Relaxed structures from a DFT study of interstitial O near the interface of ZrO2/SiO2 on Si(001)

They can include metastable forms and reference structures, such as a clean host or a free molecule. Learned potentials proposed many of the starting structures, and made any amorphous part.

A periodic cell (H8O261Si244Zr66), relaxed in HSE06:
579
Lattice="10.8885 10.8885 0 -10.8885 10.8885 0 1.0815 -0.3679 38.1182" pbc="T T T"
O -2.565 8.118 0.229
O -8.03 13.618 0.171
O 2.856 13.619 0.17
O -2.565 19.004 0.231
Si -1.422 9.271 0.283
Si -6.852 14.74 0.298
Si 4.035 14.741 0.297
Si -1.424 20.157 0.285
Si 1.6 1.729 0.431
Si 2.009 7.055 0.388
Si -6.781 9.392 0.443
Si 4.107 9.392 0.445
Si 1.599 12.617 0.43
Si 2.008 17.943 0.388
Si -3.682 6.977 0.512
Si -3.683 17.864 0.514
Si -1.707 3.577 0.634
Si -3.378 12.688 0.591
Si 7.51 12.687 0.591
Si -1.708 14.466 0.636
Si 0.247 8.151 1.562
Si -8.057 10.946 1.639
Si 2.831 10.947 1.638
Si 0.247 19.038 1.563
Si 3.031 5.463 1.729
Si -2.405 10.909 1.732
Si 8.483 10.908 1.732
Si -5.214 13.672 1.675
Si 5.673 13.672 1.671
Si 3.028 16.351 1.729
Si -2.575 5.39 1.816
Si -5.252 8.197 1.762
Si 5.636 8.196 1.764
Si -2.577 16.278 1.82
Si 0.106 2.764 1.868
Si 0.105 13.652 1.868
Si -1.1 6.8 3.011
Si -9.36 9.538 3.013
Si 1.528 9.54 3.013
Si -6.615 12.272 2.995
Si 4.272 12.273 2.993
Si -1.1 17.688 3.014
Si 1.563 4.163 3.079
Si -6.549 6.806 3.137
Si 4.341 6.805 3.141
Si -3.855 9.578 3.062
Si 7.033 9.576 3.064
Si 1.561 15.051 3.08
Si -1.104 1.298 3.205
Si -3.966 4.113 3.166
Si -1.104 12.187 3.207
Si -3.965 15.001 3.175
Si -2.543 2.716 4.444
Si -7.977 8.196 4.399
Si -2.483 8.172 4.383
Si 2.911 8.198 4.398
Si -5.258 10.923 4.4
Si 5.629 10.924 4.398
Si -7.96 13.635 4.391
Si 2.928 13.635 4.391
Si -2.483 19.06 4.386
Si -5.247 5.473 4.542
Si 0.216 5.495 4.452
Si -10.632 10.841 4.507
Si 0.256 10.842 4.508
Si -2.539 13.603 4.452
Si 0.215 16.382 4.455
Si 5.642 5.473 4.551
Si -1.159 4.099 5.777
Si 4.25 4.089 5.817
Si -3.837 6.843 5.808
Si 7.056 6.843 5.817
Si 1.565 6.856 5.793
Si -6.605 9.55 5.773
Si -1.154 9.507 5.808
Si 4.282 9.553 5.772
Si -9.284 12.266 5.797
Si -3.906 12.259 5.796
Si 1.604 12.268 5.799
Si 6.979 12.264 5.79
Si -1.156 14.987 5.787
Si 4.252 14.98 5.812
Si 1.567 17.741 5.794
Si -1.152 20.394 5.809
Si 0.204 2.732 7.136
Si 2.906 5.482 7.146
Si -5.231 8.195 7.147
Si 5.659 8.203 7.147
Si -2.526 10.893 7.13
Si 8.362 10.901 7.121
Si 0.213 13.624 7.147
Si 2.913 16.369 7.147
Si -2.498 5.461 7.163
Si 0.204 8.171 7.181
Si -7.939 10.914 7.171
Si 2.949 10.917 7.173
Si -5.252 13.626 7.155
Si 5.634 13.63 7.151
Si -2.496 16.347 7.178
Si 0.206 19.057 7.179
Si -1.175 1.369 8.491
Si -3.885 4.098 8.499
Si 1.544 4.125 8.487
Si -6.597 6.821 8.507
Si -1.159 6.824 8.543
Si 4.291 6.823 8.5
Si -9.318 9.54 8.513
Si -3.865 9.548 8.509
Si 1.565 9.547 8.515
Si 7.024 9.566 8.504
Si -6.577 12.273 8.535
Si -1.173 12.259 8.492
Si 4.304 12.284 8.536
Si -3.888 14.98 8.511
Si 1.566 15.012 8.499
Si -1.144 17.706 8.551
Si 2.929 2.791 9.829
Si 11.053 10.873 9.848
Si -2.542 2.727 9.861
Si 0.191 5.45 9.882
Si -5.23 5.46 9.866
Si 5.647 5.462 9.87
Si -7.941 8.194 9.879
Si -2.525 8.195 9.902
Si 2.948 8.194 9.872
Si 8.364 8.202 9.879
Si -5.197 10.909 9.876
Si 0.167 10.885 9.858
Si 5.692 10.932 9.873
Si -2.539 13.608 9.873
Si 2.944 13.682 9.863
Si 0.221 16.341 9.892
Si 1.554 1.391 11.089
Si 1.538 12.295 11.116
Si -1.21 4.102 11.213
Si 4.287 4.118 11.248
Si -3.904 6.831 11.239
Si 1.553 6.844 11.21
Si 6.989 6.845 11.218
Si -6.534 9.542 11.22
Si 4.348 9.557 11.204
Si -1.177 14.979 11.2
Si 1.581 17.721 11.239
Si 9.703 9.54 11.288
Si -1.196 9.57 11.293
Si -3.856 12.234 11.287
Si 7.022 12.271 11.289
Si 4.33 15.007 11.27
Si 0.169 2.672 12.448
Si -7.933 10.98 12.417
Si 2.964 10.99 12.424
Si 0.143 13.553 12.509
Si -2.518 16.384 12.546
Si -2.558 5.478 12.597
Si 2.924 5.51 12.596
Si 0.199 8.183 12.596
Si -5.268 13.587 12.604
Si 2.997 16.425 12.6
Si 0.197 19.047 12.62
Si -5.202 8.196 12.663
Si 5.699 8.21 12.653
Si 8.33 10.885 12.694
Si 5.676 13.633 12.673
Si -2.537 10.903 12.757
Si 1.513 4.056 13.741
Si 1.647 9.619 13.745
Si 1.578 14.956 13.693
Si -9.235 9.609 13.755
Si -3.896 15.003 13.836
Si 4.113 7.052 13.938
Si 9.78 12.233 13.941
Si -1.175 6.835 13.961
Si -6.628 12.21 13.95
Si 4.276 12.222 13.95
Si 7.004 15.025 14.049
Si -1.165 17.674 14.002
Si -6.634 6.935 14.076
Si -1.203 12.341 14.052
Si -3.881 9.505 14.174
Si 7.021 9.528 14.157
Si 2.615 2.537 15.1
Si 0.026 5.199 15.095
Si 2.62 13.429 15.091
Si 0.157 16.079 15.107
Si 0.554 0.198 15.17
Si -2.175 2.979 15.214
Si -7.622 8.792 15.235
Si -5.797 10.414 15.249
Si 0.507 11.127 15.194
Si 3.276 8.828 15.271
Si 5.113 10.432 15.252
Si -5.04 5.776 15.354
Si -2.66 7.868 15.508
Si 8.216 7.889 15.491
Si -2.303 14.312 15.546
O 1.555 1.406 15.613
O 1.575 12.285 15.601
O -1.065 4.1 15.69
O 6.842 7.005 15.654
O -0.742 14.827 15.696
O -3.834 6.78 15.793
Si -4.316 16.293 15.76
H 0.809 5.819 16.185
H 0.938 16.767 16.162
O 3.024 14.222 16.449
O -2.963 15.65 16.397
O 3.025 3.335 16.452
O 8.166 13.096 16.546
O 0.312 10.276 16.585
H -5.529 10.85 16.648
O -2.736 13.139 16.613
O 0.3 21.155 16.569
O 2.479 8.681 16.712
H 5.388 10.853 16.654
O 2.476 19.564 16.699
O 5.327 5.241 16.791
O 5.142 16.287 16.772
O -1.998 8.112 17.001
O -2.023 18.932 17.002
Si 1.272 20.276 17.547
Si 1.272 9.392 17.563
Si 2.557 3.412 17.998
Si 2.58 14.275 18.003
O 6.457 14.407 17.959
O 1.041 4.017 18.111
O -0.867 5.949 18.052
Si -3.021 13.581 18.149
Si 7.86 13.607 18.051
O -0.795 16.816 18.067
Si -1.112 7.538 18.247
O 0.327 8.274 18.242
O 1.073 14.877 18.163
Si 5.316 15.526 18.178
Si -1.102 18.392 18.241
O 0.313 19.176 18.235
O -4.508 14.238 18.277
Si -5.564 15.458 18.264
O -1.682 3.507 18.522
O 2.631 1.94 18.633
O 2.654 12.792 18.615
O -1.662 14.374 18.622
O 3.779 4.26 18.67
Si -0.409 4.524 18.692
O -8.93 10.292 18.698
O 1.964 10.272 18.725
O 3.826 15.094 18.67
Si -0.38 15.391 18.73
O -3.242 12.265 19.029
O 7.505 12.386 19.02
O -4.944 5.548 19.362
O 5.934 5.565 19.389
Si -8.845 11.661 19.562
Si 2.055 11.652 19.57
O -1.851 7.79 19.695
O -1.858 18.637 19.684
O 0.538 1.243 19.959
O 6.648 10.104 20.05
O 0.547 12.128 19.959
O -4.215 10.059 20.079
O -0.191 4.738 20.268
Si 7.528 11.453 20.328
O -0.155 15.64 20.305
Si -3.31 11.392 20.362
O 9.109 11.135 20.561
O -1.74 11.067 20.662
Si -4.518 5.184 20.885
O -7.968 11.478 20.904
O 2.934 11.481 20.91
Si -4.508 16.077 20.903
Si -0.504 1.019 21.147
O -3.073 4.538 21.167
Si -0.466 11.892 21.171
O -3.062 15.436 21.191
Si -1.687 8.002 21.301
Si -1.679 18.878 21.284
Zr -4.915 8.792 21.396
Zr 5.987 8.805 21.368
O -5.601 15.039 21.535
O 5.274 15.043 21.522
O -4.535 6.652 21.588
O 6.36 6.656 21.606
O -0.516 8.943 21.721
O -3.826 12.102 21.712
O 7.046 12.131 21.705
O -0.509 19.837 21.665
O 3.265 5.759 21.778
O 3.252 16.65 21.778
Zr -1.172 4.465 21.895
Zr -1.161 15.348 21.908
O -0.854 2.408 21.968
O -6.763 8.234 21.979
O 4.15 8.231 21.98
O -0.834 13.282 21.987
O -1.571 6.584 22.131
O -3.037 8.563 22.111
O 7.861 8.569 22.084
O -1.556 17.478 22.147
O 2.855 3.154 22.245
O 2.841 14.046 22.248
Si 3.9 4.366 22.296
O 1.562 7.683 22.268
Si 3.889 15.255 22.291
O 1.54 18.564 22.276
O 0.164 0.28 22.428
O 0.254 11.178 22.438
Si 3.03 7.183 22.487
Si 3.012 18.071 22.49
O -5.515 10.282 22.671
O 5.415 10.263 22.667
Zr -7.752 11.92 22.822
Zr 3.118 11.924 22.833
O 0.394 4.799 23.24
Zr 0.712 9.223 23.236
Zr 0.688 20.115 23.221
O 0.396 15.689 23.257
Zr -3.306 6.636 23.417
O -8.306 9.964 23.374
O 2.614 9.957 23.382
Zr -3.303 17.523 23.418
Zr -4.308 11.751 23.612
Zr 6.579 11.758 23.607
O -6.013 12.82 23.674
O 4.865 12.812 23.671
O 1.608 1.816 23.824
O 3.862 4.584 23.949
O -4.42 5.023 23.949
O 1.62 12.718 23.865
O 3.861 15.476 23.946
O -2.032 4.879 24.03
O -2.03 15.77 24.039
O -4.416 15.908 23.954
Zr -0.453 1.545 24.059
O -5.007 7.621 24.141
Zr -0.441 12.436 24.072
O -2.467 12.888 24.106
O 8.414 12.888 24.098
O 3.357 7.203 24.153
O 5.893 7.615 24.164
Zr -6.456 9.212 24.244
Zr 4.454 9.205 24.243
O 3.345 18.095 24.155
Zr 1.852 3.828 24.259
Zr 1.856 14.728 24.278
Zr -0.461 6.026 24.839
O 0.581 7.833 24.796
Zr -0.464 16.923 24.843
O 0.575 18.73 24.794
O -2.161 7.446 24.88
O -0.244 10.622 24.856
O 10.64 10.625 24.855
O -2.162 18.34 24.886
O -4.653 10.164 24.99
O 6.236 10.172 24.994
Zr 5.038 5.932 25.113
Zr 7.512 14.514 25.149
Zr 5.034 16.825 25.109
O -7.173 11.198 25.202
O 3.716 11.204 25.215
Zr -3.371 14.511 25.152
O 0.116 3.073 25.361
O 0.113 13.963 25.375
O 1.382 5.48 25.564
O -4.311 12.578 25.624
O 6.573 12.586 25.621
O 1.377 16.376 25.576
Zr -6.352 13.085 25.82
Zr 4.533 13.083 25.826
O 2.714 3.019 26
O 2.718 13.919 26.019
Zr 2.148 7.311 26.148
O 3.714 8.762 26.148
O -5.294 14.902 26.07
O 5.593 14.909 26.067
Zr 2.143 18.207 26.149
O -7.177 8.765 26.151
O -4.186 6.282 26.456
O 6.704 6.276 26.465
O 3.758 6.025 26.648
O -2.281 9.769 26.634
O 8.607 9.771 26.639
O 3.758 16.919 26.646
O -1.101 6.007 26.715
O -1.105 16.896 26.72
Zr -2.581 7.588 26.89
Zr 8.306 7.588 26.895
Zr -0.362 10.421 26.926
Zr 10.525 10.427 26.923
Zr -4.073 10.659 26.867
Zr 6.815 10.661 26.872
O 1.477 0.787 27.009
O -2.894 3.756 27.046
O 1.293 9.13 27.019
Zr -7.854 10.47 27.045
Zr 3.036 10.465 27.044
O 1.477 11.672 27.012
O 1.289 20.022 27.02
O -2.894 14.641 27.051
O -0.95 1.467 27.172
O -0.951 12.349 27.176
Zr 0.945 2.731 27.267
Zr 0.946 13.615 27.278
O -6.173 11.792 27.469
O 4.72 11.791 27.474
O -4.391 8.843 27.702
O 6.496 8.844 27.703
Zr -4.382 4.919 28.024
Zr -4.38 15.805 28.03
O -0.901 7.951 28.138
O -0.905 18.837 28.144
O 1.901 6.871 28.199
O 1.903 17.765 28.201
O -0.491 3.932 28.334
O -3.622 12.032 28.309
O 7.269 12.037 28.307
O -0.494 14.816 28.339
O 2.258 3.763 28.458
Zr -1.993 13.379 28.548
Zr 8.897 13.384 28.547
O 2.253 14.658 28.467
Zr 3.37 5.469 28.648
O -5.97 14.571 28.616
O 4.918 14.57 28.61
Zr 3.368 16.362 28.648
O -2.852 6.189 28.677
O -2.854 17.075 28.686
Zr -0.921 5.881 28.884
Zr -0.923 16.767 28.889
O -5.674 6.402 28.992
O 5.213 6.401 28.995
O -8.087 9.688 29.027
O 2.806 9.683 29.029
O -0.259 10.339 29.025
O 10.627 10.342 29.023
Zr 0.843 8.523 29.134
Zr 0.839 19.412 29.134
Zr -5.281 12.771 29.353
Zr 5.608 12.773 29.352
O 0.89 1.884 29.535
Zr -5.1 8.336 29.546
Zr 5.787 8.335 29.548
O 0.895 12.771 29.535
O -3.583 14.348 29.567
O 7.306 14.353 29.564
O -5.477 10.501 29.812
O 5.414 10.501 29.815
O -7.158 12.403 30.041
O 3.732 12.404 30.042
O 0.163 6.964 30.266
O 0.164 17.851 30.268
Zr 2.344 2.966 30.365
O -1.643 12.744 30.44
O 9.243 12.746 30.439
Zr 2.347 13.856 30.368
O 2.87 5.107 30.527
O 2.88 15.998 30.53
O -3.494 8.233 30.553
O 7.393 8.233 30.554
Zr -7.273 10.367 30.682
Zr 3.619 10.368 30.683
Zr 0.001 11.376 30.757
Zr 10.887 11.377 30.755
O -1.329 4.635 30.937
O -1.33 15.525 30.94
O 0.929 9.371 31.048
O 0.926 20.26 31.048
O -6.441 8.495 31.076
O 4.449 8.495 31.078
O -5.033 13.381 31.422
O 5.855 13.386 31.421
Zr -2.963 14.137 31.573
Zr 7.925 14.138 31.572
O 1.952 0.873 31.779
O 1.954 11.762 31.78
O 1.071 3.688 31.86
O 1.072 14.58 31.859
Si -3.169 8.426 32.121
Si 7.718 8.425 32.122
O 3.53 3.403 32.227
Si -0.295 4.502 32.158
O 3.528 14.29 32.231
Si -0.295 15.392 32.16
O -3.804 4.94 32.27
Zr 0.282 7.894 32.327
O -3.805 15.826 32.271
Zr 0.281 18.783 32.328
O 2.431 7.221 32.437
O -1.706 7.875 32.381
O 2.43 18.111 32.438
O -1.706 18.764 32.382
O -3.423 9.968 32.509
O 7.464 9.967 32.51
O -1.004 10.981 32.462
O 9.882 10.982 32.46
Zr 2.531 5.192 32.644
Zr 2.532 16.082 32.645
Si -6.051 13.492 32.69
Si 4.838 13.492 32.69
O 0.357 5.833 32.783
O -3.054 12.61 32.819
O 7.832 12.611 32.816
O 0.356 16.722 32.786
O -4.356 7.599 32.945
O 6.532 7.597 32.946
O -7.685 9.853 32.879
O 3.205 9.853 32.88
Si -2.471 11.144 33.115
Si 8.416 11.145 33.114
O -6.635 12.019 33.066
O 4.256 12.018 33.065
O 4.756 5.961 33.161
Zr -6.809 7.975 33.156
Zr 4.08 7.974 33.157
Si -8.144 11.378 33.165
Si 2.746 11.378 33.166
O 4.756 16.85 33.161
O -1.088 3.609 33.289
Si -4.488 5.953 33.289
Si 6.4 5.952 33.291
O -1.087 14.497 33.29
O -5.452 14.195 34.035
O 5.437 14.195 34.035
O 0.304 8.721 34.131
O 0.301 19.611 34.131
O 1.927 0.795 34.489
O 1.928 11.683 34.489
O 2.435 5.231 34.604
O 2.437 16.12 34.604
O -3.679 5.846 34.701
O -2.616 10.968 34.738
O 8.272 10.969 34.736
O -3.679 16.733 34.702
Si -0.883 3.446 34.94
Si -0.883 14.334 34.941
O 3.421 7.634 35.01
O 3.422 18.524 35.009
O 0.637 2.888 35.296
O 0.637 13.776 35.297
O -1.62 7.465 35.446
O -1.621 18.353 35.448
O 3.496 2.529 35.529
O -1.244 4.913 35.506
O -2.075 13.397 35.459
O 3.496 13.418 35.528
O 8.813 13.399 35.458
O -1.244 15.8 35.507
Si 1.967 1.947 35.637
Si 2.448 6.474 35.634
Si -0.131 8.145 35.565
Si 1.968 12.836 35.637
Si -5.768 13.678 35.562
Si 5.12 13.679 35.562
Si 2.448 17.364 35.633
Si -0.132 19.033 35.565
Si -2.392 6.062 35.677
O -4.672 12.464 35.708
O 6.216 12.465 35.709
Si -2.393 16.949 35.678
Si -3.061 12.14 35.754
Si 7.827 12.141 35.754
O 0.945 7 35.93
O 0.946 17.888 35.929
O -0.083 9.223 36.808
O -5.448 14.677 36.814
O 5.439 14.679 36.813
O -0.084 20.11 36.809
O 1.886 1.245 37.096
O 2.876 5.906 37.095
O 1.886 12.133 37.096
O 2.876 16.796 37.095
O -3.024 6.008 37.172
O -3.024 16.894 37.173
O -2.731 11.685 37.259
O 8.16 11.684 37.257
H -0.147 3.632 37.423
H -5.054 9.596 37.35
H 5.837 9.596 37.353
H -0.148 14.525 37.425
O -6.785 7.895 38.09
O 4.104 7.895 38.089
